According to B3LYP-D4/C-PCM with no outer waters, Si(C6H5O3)(OH)4⁻ (aq) (trigonal bipyramidal, singlet, ligand bound by 1 phenolic O; ligand, in any protonation state: maltolate) has a bond length from Si to the ligand's phenolic O of 1.832 Å, a shortest silicon–hydroxide bond length of 1.680 Å and a maximum Si–O bond length to a hydroxide ligand of 1.768 Å.